Simulation summary

SnSi4C5 [P3m1], +1.12% shear strain between [1-100] and [11-20]
functional: HSE06@PBE
calculated electronic band gap: 1.64 eV

Ti3Zn [Pm-3m, no. 221], at the lattice parameters of Ti3Au
functional: PBEsol
remark: doubtful
N(E_F): 1.043 states/eV per atom

Hf4S2Se3Te3 [P3m1]
functional: r²SCAN+rVV10
E_f: -1.21 eV atom⁻¹

Ni4SiGe3 [Pm]
functional: PBEsol
cell length a: 5.284 Å
unit-cell edge length b: 3.399 Å
c-axis lattice parameter: 5.699 Å
volumetric mass density: 7.798 g/cm^3
mean nearest-neighbour distance: 2.309 Å
interaxial angle β in the conventional cell: 90.04 °

ErNbMo4 [F-43m, no. 216]
functional: PBEsol
net spin moment: 0.44 μ_B/atom

Sr2AlTaO6 [P4/mmm]
functional: PBEsol
remark: doubtful: it includes the strain energy of another functional's geometry
E_f: -3.34 eV atom⁻¹

Pd2AuAg [C2/m], at 10 GPa
functional: r²SCAN+SOC
calculated electronic band gap: 0.00 eV

ordered Ga0.5Al0.5Sb [Pmc2_1, no. 26]
functional: PBE
remark: without LO-TO splitting
highest phonon wavenumber at q = 0 (without LO–TO splitting): 309 cm⁻¹

Co2AgCu [P-6m2, no. 187]
functional: PBE
volumetric mass density: 9.162 g/cm^3
cell length a: 2.624 Å
c-axis lattice parameter: 8.794 Å
average of the 12 shortest interatomic distances from the Cu site: 2.587 Å

ordered Sn0.5Ge1.5SiN4 [Pm, no. 6], [001]–[010] shear strain: +4.5%
functional: SevenNet-0 (machine-learned potential)
strain-induced change in total energy: 4.708 meV atom⁻¹
σ_shear: 2.636 GPa

ScLuTa2O8 [P2, no. 3], +3% uniaxial deformation along [001]
functional: PET-OMat-S (machine-learned potential)
mean atomic volume: 12.4 Å³ per atom

molybdenum mononitride [P6_3mc, no. 186]
functional: vdW-DF
softest optical mode frequency at q = 0 (negative if unstable): 88.09 cm⁻¹